{"compound": "shandite (Ni3Pb2S2)", "system": "-1% (0001) biaxial strain", "method": "AM05+U", "energy relative to the unstrained structure [meV atom⁻¹]": 1.529, "mean in-plane stress (negative in compression) [GPa]": -1.207}
{"compound": "InGaSe2", "system": "sheet, +1% biaxial strain in its plane", "method": "MACE-MPA-0 (machine-learned potential)", "energy relative to the unstrained structure [meV atom⁻¹]": 1.621, "mean in-plane 2D stress (positive = tensile) [N/m]": 0.743}
{"compound": "Li16Nb2N8O", "space_group": "No. 148", "system": "+1.6% (0001) biaxial strain, out-of-plane dimension fixed", "method": "PBE", "energy relative to the unstrained structure [meV atom⁻¹]": 2.586, "mean in-plane stress (negative in compression) [GPa]": 2.971}
{"compound": "cubic perovskite BaTiO3", "system": "+2% (001) biaxial strain", "method": "PET-OMat-S (machine-learned potential)", "energy relative to the unstrained structure [meV atom⁻¹]": 9.254, "mean in-plane stress (negative in compression) [GPa]": 5.438}